With HSE06, we obtain for a neutral platinum vacancy (site 1 of 5) in Pt$_5$Pd$_7$ (Cm, no. 8) (supercell of 36 atoms) an electronic density of states near the Fermi level (within about 0.4 eV) of 1.155 states/eV per atom.